{"formula": "Zn2Ge3O8", "sg": "Pmn21", "xc": "DFT-r2SCAN", "modulus of rigidity [GPa]": 92, "Young's modulus [GPa]": 240}
{"formula": "CaLaAlSiO6", "sg": "F-43m", "xc": "DFT-r2SCAN", "modulus of rigidity [GPa]": 148, "Young's modulus [GPa]": 363}
{"formula": "pyrite-type CdS2", "xc": "r²SCAN+rVV10", "modulus of rigidity [GPa]": 28, "Young's modulus [GPa]": 73}
{"formula": "CaScHf2ON3", "sg": "P4/nmm", "xc": "DFT-r2SCAN", "modulus of rigidity [GPa]": 150, "Young's modulus [GPa]": 360}